Na$_{2}$KBP$_{2}$ (No. 139) was studied in r2SCAN, where its density equals 1.70 g cm⁻³, its energy relative to competing phases equals 22 meV atom⁻¹ and its cohesive energy per atom equals 3.14 eV/atom.
RbNaO (rubidium sodium oxide) (No. 129) was studied in AFQMC on cohesion (with the RPA's size correction), where its AFQMC cohesive energy equals 2.79 eV/atom and its fraction of the cohesive energy due to electron correlation equals 54 %.